DFT results

HSE06 on r2SCAN geometries gives an O atom (bonded to 1 In, 1 Ga and 1 Zn at 1.79 to 2.10 Å) in amorphous InGaZnO₄ with a low mass density of 5.53 g cm⁻³ (undefected host, quenched structure no. 8) (remark: such values missed their lab check; a learned potential made the glass) a ¹⁷O quadrupole coupling C_Q (eQV_zz/h) of 4.34 MHz.

transition-state theory on HSE06-D3(BJ)//r2SCAN+rVV10 predicts that the reaction O-[C3H9Si]* + Mo(NtBu)2(NMe2)2 → O-Mo(NtBu)2(NMe2)* + [C3H9Si]NMe2 (Mo(NtBu)2(NMe2)2 = bis(tert-butylimido)bis(dimethylamido)molybdenum) at a full inhibitor layer of (dimethylamino)trimethylsilane (bound by SiMe3(NMe2) + H* → SiC3H9* + C2H7N; 2.8 per nm²), less one molecule per cell, on amorphous SiO2 with 4.1 OH per nm² (1.45 nm² cell, gas at 10 Pa) (remark: not checked against measurements; an unconfirmed saddle; one patch of a glass that a learned potential made; the slab has a lower form; with estimated vibrations) has a common logarithm of the net per-site reaction rate in s⁻¹ at 150 °C, competition from other reactions ignored of -23.8, a common logarithm of the net per-site reaction rate in s⁻¹ at 250 °C, competition from other reactions ignored of -20.2 and a common logarithm of the net per-site reaction rate in s⁻¹ at 350 °C, competition from other reactions ignored of -17.7.